Calculated properties

At the optB88-vdW level, La<sub>6</sub>Pd<sub>9</sub>Au<sub>3</sub>Si<sub>2</sub>Sb<sub>10</sub> (space group C222, No. 21) (closely spaced dopants) (remark: doubtful: it includes the strain energy of another functional's geometry) shows a pairwise interaction energy ΔE<sub>int</sub> (positive = repulsive) of -0.324 eV.

At the rMS-RPBEl level, a neutral Mo vacancy (next to 3 S and 3 Se) in Mo<sub>2</sub>SSe<sub>2</sub>Te (space group P3m1, No. 156) (supercell of 24 atoms) (remark: doubtful) shows a total magnetization of the cell of 0.375 μB and a maximum site-projected spin moment of 0.087 μB.

At the r²SCAN level, the (11-20) face of VHfNbC<sub>3</sub> (space group P3m1, No. 156) (6.2 Å thin film) shows an electronic density of states near the Fermi level (within about 0.2 eV) of 0.387 states/eV per atom.

According to r²SCAN, the (11-20) face of RuCo<sub>3</sub>Cu (space group R3m, No. 160) (3.8 Å thin film) (remark: doubtful: it includes the strain energy of another functional's geometry) has a surface energy σ of 2.38 J m⁻².

At the HSE03 level, the (010) face of CuInSTe (space group Cc, No. 9) (12.4 Å thin film) (remark: doubtful: it includes the strain energy of another functional's geometry) shows a surface energy σ of 0.34 J m⁻².

According to r2SCAN+SOC, the (100) surface of Zr2PtSi2Ge (space group Pmn21) (4.0 Å film) has an electron work function of 4.65 eV.

At the GGA-PBEsol level, the (110) surface of MgHfPtPd (space group F-43m) (4.6 Å film) shows an electron work function of 3.99 eV.

At the GGA-PBEsol level, InNbO<sub>4</sub> (space group C2/c, No. 15) shows a formation energy from the elements of -2.29 eV atom⁻¹.

According to r2SCAN+SOC, a neutral Nb vacancy in NbRhAu (space group I4mm) (27-atom cell) has an electronic density of states near the Fermi level (within about 0.4 eV) of 0.481 states/eV per atom.

At the r2SCAN+D3(BJ)+SOC level, Se incorporated on the S sublattice (site 3 of 4) in PtSTe (space group Pm, No. 6) (sublattice concentration 1/16) shows an electronic density of states near the Fermi level (within about 0.4 eV) of 0.325 states/eV per atom.

At the r²SCAN level, Mn incorporated on the Sc sublattice (site 2 of 2) in Y<sub>2</sub>Sc<sub>2</sub>GaN<sub>5</sub> (space group R3m, No. 160) (sublattice concentration 1/6) shows a total magnetization of the cell of 4 μB and a maximum site-projected spin moment of 3.603 μB.

According to GGA-PBEsol, the (10-10) surface of UPdSn (space group P63/mmc) (12.8 Å film) has an electronic density of states near the Fermi level (within about 0.2 eV) of 1.548 states/eV per atom, a spin polarisation near the Fermi level of 60.69 % and a maximum site-projected spin moment of 2.205 μB.

At the HSE level, vanadium incorporated on the Ti sublattice in Ti<sub>4</sub>CrGa<sub>3</sub> (space group I4/mmm, No. 139) (sublattice concentration 1/16) shows a substitution energy of 0.84 eV.

At the rev-vdW-DF2 level, an atomically thin sheet of VOF<sub>2</sub> (space group Imm2, No. 44) (2-layer stack) shows a maximum site-projected spin moment of 1.026 μB.

According to HSEsol, the (110) surface of Sb2OS2 (space group Cmc21) (7.4 Å film) has a computed minimum direct band gap of 2.885 eV.

According to SevenNet-l3i5 (machine-learned potential), a S atom occupying a Br lattice site (S_{Br}) in PdCs₂I₂Br₄ (space group I4/mmm) (1-in-16 replacement) has a substitution energy of 1.82 eV.